[DFT-r2SCAN] tetragonal PbPd₂O₄ [I4₁/a] (remark: metallic, and in good metals electrons carry most of the heat): bulk over shear modulus = 2.42, longitudinal sound speed = 4.58 km/s, transverse sound speed = 2.36 km/s, mean sound speed = 2.65 km/s, Debye temperature = 342 K, minimum lattice thermal conductivity = 0.98 W/(m K)
[DFT-r2SCAN] monoclinic AgBiGe₂S₆ [C2/c]: bulk over shear modulus = 2.92, longitudinal sound speed = 3.80 km/s, transverse sound speed = 1.84 km/s, mean sound speed = 2.07 km/s, Debye temperature = 215 K, minimum lattice thermal conductivity = 0.50 W/(m K)